orthorhombic CuIrRhTi (No. 47); vdW-DF-C09; D(E) averaged from about 0.2 eV below to about 0.2 eV above E_F 0.866 states/eV per atom; mean carrier speed at the Fermi energy 2.878 10⁵ m/s
orthorhombic ordered Ta0.5Nb0.5Mo4 (No. 65), (001) biaxial strain, ε = +2%; MACE-MPA-0 (machine-learned potential); min. optical phonon freq. at Γ (imag. as negative) 100.3 cm^-1
trigonal F6LiTlZr (No. 149); DFT-PBEsol; bulk modulus B_0 27 GPa
BaAsF (Cmcm), +2% biaxial strain in the (001) plane; DFT-HSE06 (remark: doubtful); D(E) averaged from about 0.2 eV below to about 0.2 eV above E_F 0.164 states/eV per atom
rhombohedral PtRu3Y2 (No. 166); DFT-HSE06; min. optical phonon freq. at Γ (imag. as negative) 93.00 cm^-1
cubic GeMg4O8Sn (No. 216); DFT (LDA); electron band mass 0.30 m_0
tetragonal CsFH2Sr (No. 123); optB88-vdW; mean atomic volume 22.3 A^3/atom
cubic perovskite Cl3CsMg, 4 GPa; DFT-PBEsol (remark: without LO-TO splitting); ω_max(Γ) 321 cm^-1
InGa5Sb6 (P3m1); r2SCAN+D3(BJ); mean atomic volume 29.4 A^3/atom
BiNO2F6 (Cmmm), at 6 GPa; r2SCAN+D3(BJ); theoretical E_g^dir 3.743 eV
ZrVNi2Ge4 (P4mm), on the lattice of ZrTiNi2Ge4; DFT (LDA); D(E) averaged from about 0.2 eV below to about 0.2 eV above E_F 0.883 states/eV per atom; maximum spin magnetic moment on a single atom 0.000 μ_B
orthorhombic N2SiZn, (001) biaxial strain, ε = -0.5%; DFT-r2SCAN (remark: without LO-TO splitting); ω_max(Γ) 951 cm^-1
PdAuNiSn2 (P3m1); SevenNet-0 (machine-learned potential); mean atomic volume 19.0 A^3/atom
orthorhombic CHfNTi (No. 31); DFT (LDA); D(E) averaged from about 0.2 eV below to about 0.2 eV above E_F 0.299 states/eV per atom
MgHfIrZn (F-43m), on the lattice of MgTiIrZn; DFT-r2SCAN; electron-phonon coupling strength λ 0.476; electron mean free path (EMFP) at 300 K 4.606 nm
D022 Al3V, ε_[100] = +0.8%, uniaxial; DFT-HSE06; D(E) averaged from about 0.2 eV below to about 0.2 eV above E_F 0.143 states/eV per atom; strain energy 0.583 meV per atom; uniaxial stress σ (positive in tension) 1.617 GPa